Simulation summary

## the (30-31)[1-210] symmetric tilt grain boundary in hcp Zr
r²SCAN results
remark: a lower structure may exist; may depend on the cell's size
minimum Zr-Zr internuclear distance: 2.72 Å